Q: What does r²SCAN give for BiP$_{4}$O$_{12}$ in C2/c?
A: The √⟨u²⟩ per Cartesian component for Bi at 298 K is 0.080 Å, the √⟨u²⟩ per Cartesian component for P at 298 K is 0.082 Å and the √⟨u²⟩ per Cartesian component for O at 298 K is 0.107 Å.